When the (11-20) surface plane of Ru-Co-Ni-Al compound Ru$_2$CoNi$_2$Al$_3$ in No. 160 (10.2 Å thin film) is calculated with r2SCAN+rVV10, the average DOS within approximately ±0.2 eV of the Fermi level is 0.539 states/eV per atom, the electron spin polarization in an energy window around E$_F$ is -31.07 % and the largest local magnetic moment (spin contribution) is 2.226 μ_B. When the (100) surface of Zr4PtGa in I422 (10.0 Å film) is calculated with rev-vdW-DF2, the average DOS within approximately ±0.2 eV of the Fermi level is 1.277 states/eV per atom. We ran DFT-LDA on the (1 0 0) surface plane of Y-Sc-Ga compound YScGa in No. 129 (6.4 Å thin film) and found that its average DOS within approximately ±0.2 eV of the Fermi level is 1.686 states/eV per atom. We ran r²SCAN on the manganese tin selenide MnSnSe$_4$ in No. 10 and found that its average DOS within approximately ±0.2 eV of the Fermi level is 0.157 states/eV per atom, its electron spin polarization in an energy window around E$_F$ is 39.94 % and its largest local magnetic moment (spin contribution) is 3.426 μ_B. We ran HSE on the (1 1 0) surface plane of Pd-Au-Bi compound Pd$_5$Au$_4$Bi in No. 123 (4.7 Å thin film) and found that its average DOS within approximately ±0.2 eV of the Fermi level is 0.340 states/eV per atom. When the (11-20) surface plane of Co-Ag-Cu compound CoAg$_2$Cu in No. 160 (4.1 Å thin film) is calculated with GGA-PBEsol, the average DOS within approximately ±0.2 eV of the Fermi level is 0.630 states/eV per atom, the electron spin polarization in an energy window around E$_F$ is -48.85 % and the largest local magnetic moment (spin contribution) is 1.883 μ_B. We ran mBEEF on the (1 1 1) surface plane of nickel indium carbide Ni$_6$In$_2$C in No. 225 (17.3 Å thin film) and found that its average DOS within approximately ±0.2 eV of the Fermi level is 0.588 states/eV per atom. When the (1 0 0) surface plane of zirconium nickel boride ZrNi$_5$B$_2$ in No. 71 (8.4 Å thin film) is calculated with DFT-LDA, the average DOS within approximately ±0.2 eV of the Fermi level is 0.535 states/eV per atom. We ran HSE on the Pt-Au-Cu compound Pt$_2$AuCu in No. 194 and found that its average DOS within approximately ±0.2 eV of the Fermi level is 0.352 states/eV per atom. We ran WC on the (110) surface of WIr in P4/mmm (11.7 Å film) and found that its average DOS within approximately ±0.2 eV of the Fermi level is 0.725 states/eV per atom. When Hf2CuZn6 in P-3m1 is calculated with GGA-PBEsol, the average DOS within approximately ±0.2 eV of the Fermi level is 0.607 states/eV per atom. We ran r²SCAN on the (1 0 0) surface plane of Ca-Ga-Sn compound CaGa$_2$Sn in No. 62 (10.7 Å thin film) (remark: doubtful) and found that its average DOS within approximately ±0.2 eV of the Fermi level is 0.315 states/eV per atom. When a (0 1 0)-oriented Hf$_3$Rh$_2$CuGaAl$_2$ surface in No. 38 (18.5 Å thin film) is calculated with r2SCAN+SOC (remark: doubtful), the average DOS within approximately ±0.2 eV of the Fermi level is 0.416 states/eV per atom. When the (100) surface of NiAu2In in I4/mmm (8.1 Å film) is calculated with GGA-PBEsol (remark: doubtful), the average DOS within approximately ±0.2 eV of the Fermi level is 0.559 states/eV per atom. When the (10-10) surface of UCuGa in P63/mmc (4.0 Å film) is calculated with r²SCAN, the average DOS within approximately ±0.2 eV of the Fermi level is 0.990 states/eV per atom, the electron spin polarization in an energy window around E$_F$ is 28.17 % and the largest local magnetic moment (spin contribution) is 2.974 μ_B. We ran r²SCAN on the (0001) surface of Rh7Pt2 in P-31m (6.6 Å film) and found that its average DOS within approximately ±0.2 eV of the Fermi level is 1.792 states/eV per atom.